Calculated properties

Within PET-MAD-S 1.6 (machine-learned potential), TiMoN₂ in P3̄m1 is found to have a volume of 10 Å³/atom.

VTaO₄ in Cmmm (external pressure of 5 GPa) was studied in PW91, where its volume equals 11 Å³/atom.